Computed values

| Compound | Symmetry | Method | Remark | Mixing enthalpy with respect to Imm2 In4AlP5 and Imm2 In4AlN5 [meV atom⁻¹] |
|---|---|---|---|---|
| In4AlP3N2 | Cm | DFT-r2SCAN | - | 112.5 |
| In4AlP2N3 | Imm2 | HISS | doubtful: it includes the strain energy of another functional's geometry | 180.8 |